crystal  symmetry  case  theory  remark  result
RhAl  Pm-3m  dissolved Li, rich limits set by the pure elements or spontaneous vacancies, ignoring other compounds  RPBE on r2SCAN geometries  the same calculation in r2SCAN missed its lab check; this route is in doubt  activation energy for Rh-vacancy-mediated diffusion at equilibrium under Rh-rich conditions, referenced to the most stable site 7.55 eV; equilibrium activation energy Q for diffusion via Rh vacancies in the Al-rich limit, measured from its lowest-energy site 3.12 eV
RhSi  Pnma, #62  nickel impurity atoms dissolved, rich limits set by the pure elements or spontaneous vacancies, ignoring other compounds  optB86b-vdW on r2SCAN geometries  the same calculation in r2SCAN missed its lab check  activation energy for Rh-vacancy-mediated diffusion at equilibrium under Rh-rich conditions, referenced to the most stable site 5.15 eV; equilibrium activation energy Q for diffusion via Si vacancies in the Rh-rich limit, measured from its lowest-energy site 2.17 eV; equilibrium activation energy Q for diffusion via Rh vacancies in the Si-rich limit, measured from its lowest-energy site 3.59 eV; activation energy for Si-vacancy-mediated diffusion at equilibrium under Si-rich conditions, referenced to the most stable site 6.87 eV